Calculated properties

monoclinic β-Ga2O3 (C2/m) with 2.78% of the O atoms replaced by Se (1.6×10²¹ cm⁻³) (periodic array of neutral dopants, site beside 3 Ga (1 of them tetrahedral), at the undoped r2SCAN lattice, no spin-orbit coupling) was studied in HSE06 on r²SCAN geometries (remark: not checked against measurements), where its rms electron–impurity matrix element times supercell volume at momentum transfer 0.67 Å⁻¹, 1.21 eV from the band edge equals 24 eV Å³.
3C-SiC (F-43m) with Te on 3.7% of the C sites (1.8×10²¹ cm⁻³) (periodic array of neutral dopants, at the undoped r2SCAN lattice, no spin-orbit coupling) was studied in LAK on r²SCAN geometries (remark: not checked against measurements; its carriers just fill a band of the ordered array, and might be free in a random alloy), where its rms electron–impurity matrix element times supercell volume at momentum transfer 0.96 Å⁻¹, 0.89 eV from the band edge equals 170 eV Å³.
Ti-doped InGaZnO4 (R3m, 11.1% of Zn sites substituted, 1.4×10²¹ cm⁻³) (host crystal with unmixed Ga and Zn layers at its undoped r2SCAN lattice constants, regularly spaced neutral dopants, without spin-orbit effects) was studied in TASK on r²SCAN geometries (remark: not checked against measurements), where its rms electron–impurity matrix element times supercell volume at momentum transfer 0.73 Å⁻¹, 1.51 eV from the band edge equals 21 eV Å³.
Within HSE06 on r²SCAN geometries, Si:Sn (Fd-3m, 3.12 at.% substitutional, N_Sn = 1.5×10²¹ cm⁻³) (non-SOC calculation, ordered array of neutral impurities, host at its undoped r2SCAN lattice constants) (remark: not checked against measurements) is found to have an rms electron–impurity matrix element times supercell volume at momentum transfer 1.15 Å⁻¹, 0.13 eV from the band edge of 15 eV Å³.
heavily Sn-doped Si3Ge (P-4m2) with 3.12% substitution on the Ge sublattice (3.8×10²⁰ cm⁻³) (long-range-ordered alloy, regularly spaced neutral dopants, constrained to the pristine r2SCAN cell, no SO coupling) was studied in r²SCAN (remark: not checked against measurements), where its rms electron–impurity matrix element times supercell volume at momentum transfer 0.57 Å⁻¹, 0.21 eV from the band edge equals 2 eV Å³.
Within HSE06 on r²SCAN geometries, GaN (P63mc) with Sn on 2.78% of the Ga sites (1.2×10²¹ cm⁻³) (periodic array of neutral dopants, at the undoped r2SCAN lattice, no spin-orbit coupling) (remark: not checked against measurements) is found to have an rms electron–impurity matrix element times supercell volume at momentum transfer 0.61 Å⁻¹, 1.21 eV from the band edge of 170 eV Å³.
Sb-doped 3C-SiC (F-43m) with 3.7% of the C sites substituted (1.8×10²¹ cm⁻³) (non-SOC calculation, ordered array of neutral impurities, host at its undoped r2SCAN lattice constants) was studied in LAK on r²SCAN geometries (remark: not checked against measurements), where its rms electron–impurity matrix element times supercell volume at momentum transfer 0.96 Å⁻¹, 0.89 eV from the band edge equals 130 eV Å³.
Sb-doped 3C-SiC (F-43m) with 3.12% of the C sites substituted (1.5×10²¹ cm⁻³) (non-SOC calculation, ordered array of neutral impurities, host at its undoped r2SCAN lattice constants) was studied in HSE06 on r²SCAN geometries (remark: not checked against measurements), where its rms electron–impurity matrix element times supercell volume at momentum transfer 1.44 Å⁻¹, 0.00 eV from the band edge equals 140 eV Å³.
Within HSE06 on r²SCAN geometries, 4H-SiC (P63mc) with a substitutional N concentration of 1.0×10²¹/cm³ (2.08% of Si lattice sites) (uncharged dopants in a regular array, each on a hexagonal site next to 4 carbon atoms, r2SCAN lattice as before doping, 3m symmetry at the dopant, SOC ignored) (remark: not checked against measurements; another form is close in energy, and other methods may prefer it) is found to have an rms electron–impurity matrix element times supercell volume at momentum transfer 1.18 Å⁻¹, 0.00 eV from the band edge of 27 eV Å³.
ZnO (P63mc) with I on 2.78% of the O sites (1.2×10²¹ cm⁻³) (periodic array of neutral dopants, at the undoped r2SCAN lattice, no spin-orbit coupling) was studied in TASK on r²SCAN geometries (remark: not checked against measurements), where its rms electron–impurity matrix element times supercell volume at momentum transfer 0.60 Å⁻¹, 1.05 eV from the band edge equals 100 eV Å³.
Ge:Bi (Fd-3m, 3.12 at.% substitutional, N_Bi = 1.4×10²¹ cm⁻³) (periodic dopants in charge state q = 0, undoped lattice parameters from r2SCAN, w/o SOC, CB edge taken as E_c(L)) was studied in r²SCAN (remark: not checked against measurements), where its rms electron–impurity matrix element times supercell volume at momentum transfer 1.11 Å⁻¹, 0.03 eV from the band edge equals 46 eV Å³.
4H-SiC (P63mc) with a substitutional Ge concentration of 1.3×10²¹/cm³ (2.78% of Si lattice sites) (uncharged dopants in a regular array, each on a hexagonal site next to 4 carbon atoms, r2SCAN lattice as before doping, 3m symmetry at the dopant, SOC ignored) was studied in TASK on r²SCAN geometries (remark: not checked against measurements; another form is close in energy, and other methods may prefer it), where its rms electron–impurity matrix element times supercell volume at momentum transfer 0.79 Å⁻¹, 0.40 eV from the band edge equals 6 eV Å³.